DFT results

β-Si3N4 (P63/m), Ge on N's site, charge +2, spin 1/2, on the N site with 3 Si at a mean 1.73 Å, about C1 symmetry, nucleus: N with 3 Si at 1.68 to 1.75 Å, 3.02 Å from the atom with the most spin / PBEsol on HSE06 geometries (remark: this charge is never the stable one) / ¹⁴N isotropic hyperfine coupling constant: 15.6 MHz / ¹⁴N dipolar HFCC A$_{dip}$ (A∥ = A$_{iso}$ + 2A_dip): 4.84 MHz / ¹⁴N nuclear quadrupole coupling constant: -1.55 MHz / Voronoi atomic spin population ρ: 0.094 electrons
wurtzite GaN (P6$_3$mc), vacancy-F pair (Vac$_{\mathrm{Ga}}$–F$_{\mathrm{i}}$), charge +1, spin 3/2, about C3v symmetry, nucleus: N with 3 Ga at 1.92 to 1.93 Å, with the most spin, mean of 3 alike / HSE06 (remark: a state with opposed spins is lower; the ground state is unsure) / ¹⁴N isotropic hyperfine coupling constant: 11.8 MHz / ¹⁴N dipolar HFCC A$_{dip}$ (A∥ = A$_{iso}$ + 2A_dip): 13.4 MHz / ¹⁴N nuclear quadrupole coupling constant: 4.37 MHz / asymmetry parameter η: 0.03 / Voronoi atomic spin population ρ: 0.873 electrons / PAW-sphere s spin population of the atom: 0.024 electrons
2H-AlN, vacancy-vacancy pair (Vac$_{\mathrm{Al}}$–Vac$_{\mathrm{N}}$), charge -1, spin 1/2, about Cs symmetry, nucleus: N with 4 Al at 1.85 to 1.91 Å, 1.85 Å from the atom with the most spin, mean of 2 alike, the lower in isotropic coupling's size of 2 such / r2SCAN on HSE06 geometries (remark: in a test radical the isotropic part was over 25% off the all-electron value) / ¹⁴N isotropic hyperfine coupling constant: 5.91 MHz / ¹⁴N dipolar HFCC A$_{dip}$ (A∥ = A$_{iso}$ + 2A_dip): 1.44 MHz
Si2N2O (Cmc21), O on N's site next to interstitial H, charge +1, spin 1/2, about C1 symmetry, nucleus: N with 3 Si at 1.72 to 1.73 Å, 2.52 Å from the atom with the most spin / PBEsol on HSE06 geometries (remark: this charge is never the stable one) / ¹⁴N isotropic hyperfine coupling constant: 6.09 MHz / ¹⁴N dipolar HFCC A$_{dip}$ (A∥ = A$_{iso}$ + 2A_dip): 2.22 MHz / ¹⁴N nuclear quadrupole coupling constant: -2.01 MHz / Voronoi atomic spin population ρ: 0.038 electrons
h-BN (P6$_3$/mmc), vacancy-vacancy pair (Vac$_{\mathrm{B}}$–Vac$_{\mathrm{N}}$), at the measured lattice, charge -1, spin 1/2, about C2v symmetry, nucleus: N with 2 B at 1.39 to 1.40 Å, with the most spin, mean of 2 alike / PBEsol on HSE06 geometries / ¹⁴N isotropic hyperfine coupling constant: 95.7 MHz / ¹⁴N dipolar HFCC A$_{dip}$ (A∥ = A$_{iso}$ + 2A_dip): 20.6 MHz / Voronoi atomic spin population ρ: 0.427 electrons